formula & space group & case & theory & electron affinity [eV] \\
\hline
orthorhombic AlIn$_{3}$ScN$_{5}$ & No. 44 & (100) surface, 6.9 Å slab & PBEsol & 4.35 \\
monoclinic AlCuSSe & No. 9 & (010) surface, 7.6 Å slab & HISS & 3.33 \\
HfS2 & - & Ti substituting for Hf in a sheet, 6.25% Ti & HSE06 & 5.02 \\
CsCaBr3 & Cmcm & (110) surface, 12.4 Å film & HISS & 1.75 \\